We ran rev-vdW-DF2 on monoclinic antimony(V) selenide (#12) and found that its mean distance from the Sb site to its 3 nearest neighbours is 2.645 Å.
When monoclinic LiO$_2$Sb (#11) is calculated with HSE06+D3, the mean distance from the Sb site to its 3 nearest neighbours is 2.042 Å.